{"formula": "Al2GaB3N3P3", "sg": "P31m", "xc": "MACE-MPA-0 (machine-learned potential)", "shear modulus (Hill average) [GPa]": 68.06, "Young's modulus (Hill average) [GPa]": 171.2, "highest zone-centre vibration of the computed cell [cm⁻¹]": 571.0, "energy of mixing from AlBNP and GaBNP in the P3m1 structure [meV/atom]": 7.315}
{"formula": "rhombohedral Zr₂Hf₂C₃N", "sg": "No. 160", "case": "neutral vacant C site (next to 6 Hf), 32-atom supercell, referenced to the pure elements", "xc": "DFT (PBEsol)", "formation energy [eV]": 1.9}
{"formula": "tetragonal CoFe₂Mn", "sg": "No. 99", "xc": "DFT (PBEsol)", "magnetic moment [μB per atom]": 2.0}
{"formula": "rhombohedral CdPbTe₂", "sg": "No. 160", "case": "atomically thin sheet, number of layers: 3", "xc": "PBE+D3(BJ)", "remark": "doubtful", "ionization energy [eV]": 5.4}
{"formula": "monoclinic ordered Hf₀.₅Ti₀.₅Si(010) surface", "sg": "No. 11", "case": "film thickness 7.4 Å", "xc": "DFT (PBE)", "density of states within about 0.2 eV of the Fermi level [states/eV per atom]": 0.566}
{"formula": "monoclinic InTeI", "sg": "No. 14", "case": "atomically thin sheet, number of layers: 2", "xc": "PBE+D3(BJ)", "electron effective mass [electron masses]": 1.61}
{"formula": "orthorhombic NiCoB₂", "sg": "No. 38", "case": "neutral C in an interstitial position, 24-atom supercell, referenced to the pure elements", "xc": "DFT (PBEsol)", "formation energy [eV]": 4.3}
{"formula": "hexagonal ordered Ta₀.₅Nb₀.₅N", "sg": "No. 174", "xc": "DFT (PBEsol)", "density of states within about 0.4 eV of the Fermi level [states/eV per atom]": 0.127}